When a neutral vacancy on the Ag sublattice (VAg) (site 6 of 6) in Ag6Pt5 (Cm, #8) (in the silver-rich limit, using a cell of 33 atoms) is calculated with PET-OMat-S (machine-learned potential), the E_form is 0.82 eV. We ran MACE-MPA-0 (machine-learned potential) on a neutral Au-on-Pd antisite defect (AuPd) in In8AuPd6 (R-3, #148) (30-atom simulation cell, with respect to the elemental phases) and found that its E_form is 0.65 eV. When a neutral Pt interstitial in BaPt2Al2 (P4/nmm) (30-atom cell, from the pure elements) is calculated with DFT (r2SCAN), the E_form is 0.30 eV. We ran hybrid DFT (HSE06) on a neutral W vacancy in LiFeW2O8 (C2/c) (48-atom cell, from the pure elements) (remark: not the ground state; doubtful: it includes the strain energy of another functional's geometry) and found that its E_form is 18.18 eV. We ran DFT-PBEsol on a neutral Mo interstitial in Y2SiMoO8 (C2) (24-atom cell, from the pure elements) (remark: doubtful: it relaxed to a cell whose proportions differ from the given one's by over 8%) and found that its E_form is 3.03 eV. We ran r2SCAN+SOC on a neutral C-on-B antisite in Zr6B2CS3 (P-1) (36-atom cell, from the pure elements) (remark: doubtful: it includes the strain energy of another functional's geometry) and found that its E_form is -0.62 eV. When a neutral Cu vacancy in BeCu2Cl4 (I-42m) (35-atom cell, from the pure elements) is calculated with DFT-PBEsol, the E_form is -0.21 eV. We ran PET-MAD-S 1.6 (machine-learned potential) on a neutral vacancy on the La sublattice (VLa) (site 2 of 3) in La5As4Bi (R-3m, #166) (40-atom simulation cell, with respect to the elemental phases) and found that its E_form is 5.26 eV. When a neutral vacancy on the Fe sublattice (VFe) (next to 6 Fe, 4 Ti and 4 Zr) in Fe3Ti2Zr (P4/mmm, #123) (54-atom simulation cell, with respect to the elemental phases) is calculated with r2SCAN+rVV10 (remark: doubtful), the E_form is 0.99 eV. When a neutral Al vacancy (next to 8 Al, 2 Mo and 2 Ti) in TiWMoAl9 (Fmm2) (36-atom cell, from the pure elements) is calculated with r2SCAN+SOC (remark: doubtful: it includes the strain energy of another functional's geometry), the E_form is 1.44 eV. When a neutral I interstitial in Bi2InSe4I (C2/m) (24-atom cell, from the pure elements) is calculated with DFT-PBEsol, the E_form is 1.39 eV. We ran DFT-PBEsol on a neutral Cu-on-Y antisite defect (CuY) in CuPt3Y2Ge4 (P-4m2, #115) (30-atom simulation cell, with respect to the elemental phases) and found that its E_form is 4.48 eV. We ran hybrid DFT (HSE06) on a neutral P vacancy (site 4 of 4) in GaAl5P4As2 (P3m1) (36-atom cell, from the pure elements) (remark: doubtful: it includes the strain energy of another functional's geometry) and found that its E_form is 4.70 eV. When a neutral Ni vacancy (site 1 of 2) in FePdNi6 (P-6m2) (24-atom cell, from the pure elements) is calculated with DFT (r2SCAN) (remark: doubtful: it includes the strain energy of another functional's geometry), the E_form is 1.15 eV. When a neutral Sc-on-Sr antisite defect (ScSr) (site 2 of 2) in Ta2ScSr3O9 (P-3m1, #164) (30-atom simulation cell, with respect to the elemental phases) is calculated with DFT (r2SCAN), the E_form is 2.47 eV. When a neutral vacancy on the Pt sublattice (VPt) (site 1 of 5) in BiPt12Mg3 (P4/mmm, #123) (32-atom simulation cell, with respect to the elemental phases) is calculated with DFT-PBEsol, the E_form is 2.24 eV. We ran rMS-RPBEl on a neutral Au-on-Ag antisite defect (AuAg) (site 1 of 2) in Ag6AuPd (P-6m2, #187) (24-atom simulation cell, with respect to the elemental phases) (remark: doubtful: it includes the strain energy of another functional's geometry) and found that its E_form is -0.13 eV. When a neutral vacancy on the N sublattice (VN) (next to 6 Y) in GaSc2Y2N5 (R-3m, #166) (30-atom simulation cell, with respect to the elemental phases) is calculated with MACE-MPA-0 (machine-learned potential), the E_form is 3.36 eV. We ran DFT (r2SCAN) on a neutral Co-on-Al antisite defect (CoAl) in Al2CoTeO8 (Cmmm, #65) (24-atom simulation cell, with respect to the elemental phases) (remark: doubtful) and found that its E_form is 5.08 eV. When a neutral C interstitial defect (C_{i}) in IrRh3Ge4 (Pm, #6) (32-atom simulation cell, with respect to the elemental phases) is calculated with OFR2 (remark: doubtful: it includes the strain energy of another functional's geometry), the E_form is 1.95 eV. When a neutral Ga vacancy (next to 4 As) in Ga2Al3PAs4 (Imm2) (30-atom cell, from the pure elements) is calculated with DFT (r2SCAN), the E_form is 4.24 eV. We ran PET-OMat-S (machine-learned potential) on a neutral Te-on-Ti antisite defect (TeTi) in TiNa2TeO6 (R-3, #148) (40-atom simulation cell, with respect to the elemental phases) and found that its E_form is 7.06 eV. When a neutral vacancy on the Al sublattice (VAl) (site 5 of 6) in Al6RhIr3 (P3m1, #156) (30-atom simulation cell, with respect to the elemental phases) is calculated with BLYP (remark: doubtful: it includes the strain energy of another functional's geometry), the E_form is 2.25 eV. We ran DFT (r2SCAN) on a neutral Sb-on-Lu antisite in Ba2LuSbO6 (Fm-3m) (40-atom cell, from the pure elements) (remark: doubtful) and found that its E_form is 7.62 eV. When a neutral vacancy on the B sublattice (VB) (site 1 of 2) in huntite-type Al3YbB4O12 (40-atom simulation cell, with respect to the elemental phases) is calculated with SCAN (remark: doubtful: it includes the strain energy of another functional's geometry), the E_form is 11.62 eV. When a neutral Ti-on-Al antisite defect (TiAl) in Al2AgTi (P4/mmm, #123) (32-atom simulation cell, with respect to the elemental phases) is calculated with hybrid DFT (HSE06) (remark: doubtful: it includes the strain energy of another functional's geometry), the E_form is 0.72 eV. When a neutral vacancy on the Zr sublattice (VZr) (site 1 of 2) in ZrHfSe2Te2 (P3m1, #156) (48-atom simulation cell, with respect to the elemental phases) is calculated with r2SCAN+D3(BJ) (remark: doubtful: the cell, or its vacuum, may be too small for this result), the E_form is 5.44 eV. We ran DFT (r2SCAN) on a neutral vacancy on the Rh sublattice (VRh) in Al3NiRh2Zr2Hf (Cm, #8) (27-atom simulation cell, with respect to the elemental phases) and found that its E_form is 2.78 eV. We ran SevenNet-0 (machine-learned potential) on a neutral Na-on-Ta antisite (site 2 of 2) in NaSr2Ta3O9 (P-3m1) (30-atom cell, from the pure elements) and found that its E_form is 0.16 eV. We ran DFT (LDA) on a neutral Hf-on-Zn antisite defect (HfZn) in Zn4WHf (F-43m, #216) (24-atom simulation cell, with respect to the elemental phases) (remark: doubtful: it includes the strain energy of another functional's geometry) and found that its E_form is 0.66 eV. We ran r2SCAN+D4 on a neutral O self-interstitial (O_{i}) in O2I (P21/c, #14) (in the oxygen-rich limit, using a cell of 24 atoms) and found that its E_form is 0.29 eV. When a neutral Nb-on-Ba antisite defect (NbBa) (site 1 of 2) in Ti2NbBa3O9 (P-3m1, #164) (30-atom simulation cell, with respect to the elemental phases) is calculated with PET-MAD-S 1.6 (machine-learned potential), the E_form is 5.32 eV.